First-principles data

| crystal | system | method | remark | Pt 4f7/2 BE (vs. EF, one-point calibration to experiment) [eV] | Pt 4f7/2 chemical shift referenced to the substrate's own Pt 4f7/2 line [eV] |
|---|---|---|---|---|---|
| pristine Pt(111) | surface Pt atom (bonded to 9 Pt, and to Co of the adsorbate; level with the adsorbate-free surface's top heavy atom; one of 2 alike) beside the adsorbed product of the step Co(C5H5)(CO)* → Co(C5H5)* + CO* (earlier: CoCp(CO)2 dissociates at its bond to CO), at a coverage of 0.94/nm² | RPBE ΔSCF on r2SCAN+rVV10 geometries | its lab check passed, but had no case like this; the program warned about the relaxation's electronic state; the product may have lower forms | 71.07 | 0.00 |